First-principles data

Task: estimate the r2SCAN+rVV10 result for NO adsorbed on fluorinated monoclinic HfO2(001), with 7.6 bridging F per nm² (coverage 0.95 per nm², intact) (remark: one of several forms of this termination; the surface is metastable, as it has a lower form).
Answer: length of the shortest adsorbate-to-surface N-Hf bond 2.47 Å and largest N-O bond length change upon adsorption -0.005 Å